First-principles data

a Si dangling bond (backed by three O) with added Br near the interface of SiO2 on Si(001) (3.1 Å into the amorphous SiO2 from interface 1) was studied in HSE06 hybrid DFT (remark: one site in one model; shallow levels aren't counted; a lower structure may be missing), where its stable charge across the gap of Si equals 0.00 e.